RPBE//rev-vdW-DF2 gives the elementary step *Al(CH3CH(CH2)CH3)(acac) → *Al(CH3CH(CH2)CH3) + *acac on the Al/Co termination of CoAl(110) (acac: acetylacetonate) (remark: this method puts whole depositions too far uphill; the program warned about an electronic state) a ΔE_rxn (species adsorbed separately) of 0.37 eV. optB88-vdW//rev-vdW-DF2 gives cyclo[CH2CH2CH2CH2CHCH]* → cyclo[CH2CH2CH2CHCHCH]* + H* on Cu(111) (remark: not checked against measurements) a ΔE_rxn (species adsorbed separately) of 0.65 eV.